At the PBE level, the phenacite-type germanium nitride (0001) surface (4.7-Å-thick slab) shows a mean distance to the nearest neighbour of 1.800 Å, a distance between the film's outermost nuclei of 3.821 Å and a shortest distance between two atoms of 1.743 Å.
At the PBEsol level, the (010) surface of Ga2AlN3 (Imm2) (9.5 Å film) shows a mean distance to the nearest neighbour of 1.882 Å, a distance between the film's outermost nuclei of 7.840 Å and a shortest distance between two atoms of 1.838 Å.
According to PBE, the (10-10) surface of wurtzite CdS (P63mc) (14.6 Å film) has a mean distance to the nearest neighbour of 2.515 Å, a distance between the film's outermost nuclei of 12.48 Å and a shortest distance between two atoms of 2.429 Å.
According to PBEsol, the TiNiSi2 (100) surface (Pmn21, no. 31) (5.7-Å-thick slab) has a mean distance to the nearest neighbour of 2.393 Å, a distance between the film's outermost nuclei of 4.067 Å and a shortest distance between two atoms of 2.287 Å.
At the PBE level, the Si2GeN4 (010) surface (P21/m, no. 11) (6.0-Å-thick slab) shows a mean distance to the nearest neighbour of 1.698 Å, a distance between the film's outermost nuclei of 4.967 Å and a shortest distance between two atoms of 1.617 Å.
According to PBEsol, the (100) surface of HgZn2SeTe2 (Imm2) (4.3 Å film) has a mean distance to the nearest neighbour of 2.509 Å, a distance between the film's outermost nuclei of 2.832 Å and a shortest distance between two atoms of 2.365 Å.
According to PBEsol, the ordered Cd0.5Zn0.5S (11-20) surface (R3m, no. 160) (7.9-Å-thick slab) has a mean distance to the nearest neighbour of 2.327 Å, a distance between the film's outermost nuclei of 6.576 Å and a shortest distance between two atoms of 2.254 Å.
At the PBEsol level, the (11-20) surface of CuAl2SiN4 (P-6m2) (4.7 Å film) shows a mean distance to the nearest neighbour of 1.823 Å, a distance between the film's outermost nuclei of 4.005 Å and a shortest distance between two atoms of 1.668 Å.
At the PBEsol level, the orthorhombic magnesium metasilicate perovskite (100) surface (4.9-Å-thick slab) shows a mean distance to the nearest neighbour of 1.768 Å, a distance between the film's outermost nuclei of 4.276 Å and a shortest distance between two atoms of 1.659 Å.
At the PBE level, the (11-20) face of IGZO (InGaZnO4) (R3m, no. 160) (6.7-Å-thick slab) shows a mean distance to the nearest neighbour of 1.958 Å, a distance between the film's outermost nuclei of 5.276 Å and a shortest distance between two atoms of 1.864 Å.
At the PBE+D3(BJ) level, a two-dimensional structure of WSSe (P-3m1, no. 164) (3-layer-thick film) shows a mean distance to the nearest neighbour of 2.453 Å, a height between the outermost atoms of 15.82 Å and a mean spacing of the layers of 6.306 Å.
At the PBEsol level, the (110) surface of Ni (Fm-3m) (3.7 Å film) shows a mean distance to the nearest neighbour of 2.321 Å, a distance between the film's outermost nuclei of 2.276 Å and a shortest distance between two atoms of 2.276 Å.
At the PBE level, the (11-20) face of lanthanum lutetium oxide (LaLuO3) (P3m1, no. 156) (5.6-Å-thick slab) shows a mean distance to the nearest neighbour of 2.171 Å, a distance between the film's outermost nuclei of 4.602 Å and a shortest distance between two atoms of 1.994 Å.
According to PBE, the ordered Sc0.5Al0.5N (11-20) surface (R-3m, no. 166) (7.6-Å-thick slab) has a mean distance to the nearest neighbour of 2.046 Å, a distance between the film's outermost nuclei of 6.302 Å and a shortest distance between two atoms of 1.941 Å.
According to PBEsol, the Pt3S2Se4 (010) surface (C2/m, no. 12) (16.7-Å-thick slab) has a mean distance to the nearest neighbour of 2.409 Å, a distance between the film's outermost nuclei of 14.95 Å and a shortest distance between two atoms of 2.314 Å.
According to PBEsol, the (11-20) surface of layered hexagonal AlN (P63/mmc) (13.2 Å film) has a mean distance to the nearest neighbour of 1.894 Å, a distance between the film's outermost nuclei of 11.64 Å and a shortest distance between two atoms of 1.872 Å.
According to PBEsol, the CuAu2 (001) surface (C2/c, no. 15) (4.6-Å-thick slab) has a mean distance to the nearest neighbour of 2.661 Å, a distance between the film's outermost nuclei of 2.409 Å and a shortest distance between two atoms of 2.597 Å.
According to PBE, the B11 TiCu (100) surface (9.4-Å-thick slab) has a mean distance to the nearest neighbour of 2.581 Å, a distance between the film's outermost nuclei of 7.742 Å and a shortest distance between two atoms of 2.548 Å.
At the PBE level, the (110) surface of ScTaGe4 (F222) (8.9 Å film) shows a mean distance to the nearest neighbour of 2.624 Å, a distance between the film's outermost nuclei of 8.134 Å and a shortest distance between two atoms of 2.578 Å.
At the PBEsol level, the (0001) surface of rhombohedral Sb (R-3m) (11.0 Å film) shows a mean distance to the nearest neighbour of 2.922 Å, a distance between the film's outermost nuclei of 8.925 Å and a shortest distance between two atoms of 2.917 Å.
According to PBE, the hexagonal zinc telluride (10-10) surface (P63mc, no. 186) (3.8-Å-thick slab) has a mean distance to the nearest neighbour of 2.606 Å, a distance between the film's outermost nuclei of 1.880 Å and a shortest distance between two atoms of 2.606 Å.
According to PBE+D3(BJ), a sheet of W2MoS4Se2 (Cm) (2 layers) has a mean distance to the nearest neighbour of 2.432 Å, a height between the outermost atoms of 9.479 Å and a mean spacing of the layers of 6.167 Å.
According to PBEsol, the TiCrSe2 (11-20) surface (P-3m1, no. 164) (3.6-Å-thick slab) has a mean distance to the nearest neighbour of 2.484 Å, a distance between the film's outermost nuclei of 2.442 Å and a shortest distance between two atoms of 2.477 Å.
According to PBE, the rutile hafnium oxide (001) surface (8.1-Å-thick slab) has a mean distance to the nearest neighbour of 2.003 Å, a distance between the film's outermost nuclei of 6.400 Å and a shortest distance between two atoms of 1.948 Å.